| Crystal | Symmetry | System | Method | Remark | Surface energy per unit area [J/m^2] |
|---|---|---|---|---|---|
| AsLa2P (11-20) | R-3m, no. 166 | 4.3 Å slab | vdW-DF-C09 | doubtful: it includes the strain energy of another functional's geometry | 1.19 |
| In3Al2Sb5 | Imm2 | (100) surface, 6.8 Å film | r2SCAN | - | 0.54 |
| CGe4 (110) | C2/m, no. 12 | 3.6 Å slab | PBEsol | - | 0.75 |
| Hg3S2Se (010) | Cc, no. 9 | 12.7 Å slab | PBEsol | - | 0.21 |
| TaWN | P31m | (10-10) surface, 4.5 Å film | r²SCAN+D3(BJ)-ATM | - | 2.94 |
| In2O8SnTe (010) | Cmmm, no. 65 | 10.5 Å slab | HSE06 | doubtful: it includes the strain energy of another functional's geometry | 0.55 |
| InNaSe2 (11-20) | R-3m, no. 166 | 4.0 Å slab | LAK | doubtful: it includes the strain energy of another functional's geometry | 0.24 |
| Ag2O4Se (001) | Fddd, no. 70 | 12.5 Å slab | r²SCAN+D3(BJ) | - | 0.50 |
| Br4CaRb2 (010) | C2/m, no. 12 | 10.8 Å slab | LDA | doubtful: it includes the strain energy of another functional's geometry | 0.31 |
| Ir2PdSi2 (100) | P4/mbm, no. 127 | 10.5 Å slab | BLYP | doubtful: it includes the strain energy of another functional's geometry | 1.49 |
| Ca4PbTe5 (100) | I4/mmm, no. 139 | 6.7 Å slab | PET-MAD-S 1.6 (machine-learned potential) | - | 0.70 |
| PTe2Y3 (10-10) | P-3m1, no. 164 | 3.6 Å slab | SCAN+rVV10 | doubtful: it includes the strain energy of another functional's geometry | 1.08 |
| Au2La2Ni (010) | C2/m, no. 12 | 8.0 Å slab | r2SCAN | - | 1.10 |
| MoNb2Ni (110) | P4/mmm, no. 123 | 9.1 Å slab | vdW-DF-C09 | doubtful: it includes the strain energy of another functional's geometry | 2.76 |
| V5Cr | Cmmm | (100) surface, 4.1 Å film | PBEsol | - | 2.85 |
| Mg4Sr (110) | I4/m, no. 87 | 20.3 Å slab | MACE-MPA-0 (machine-learned potential) | - | 0.59 |
| Pt4Ta3 (110) | I4/mmm, no. 139 | 4.7 Å slab | r²SCAN+SOC | doubtful: it includes the strain energy of another functional's geometry | 1.96 |
| LaS2Y (11-20) | R-3m, no. 166 | 3.9 Å slab | r²SCAN+SOC | doubtful: it includes the strain energy of another functional's geometry | 1.12 |
| Cl5Cs2IrO (001) | Cmcm, no. 63 | 17.3 Å slab | r²SCAN+D3(BJ) | doubtful: it includes the strain energy of another functional's geometry | 0.17 |
| Ir3Rh (100) | I4/mmm, no. 139 | 9.5 Å slab | HISS | doubtful: it includes the strain energy of another functional's geometry | 3.45 |
| CMoV (11-20) | P3m1, no. 156 | 5.9 Å slab | MACE-MPA-0 (machine-learned potential) | - | 2.89 |
| VCr | Cmmm | (010) surface, 4.1 Å film | PET-MAD-S 1.6 (machine-learned potential) | - | 3.18 |
| NbV5W4 | P4/mmm | (110) surface, 8.6 Å film | r²SCAN+SOC | doubtful: it includes the strain energy of another functional's geometry | 2.93 |
| GeSe2Te3Y6 (010) | C2/m, no. 12 | 18.6 Å slab | SevenNet-0 (machine-learned potential) | - | 0.59 |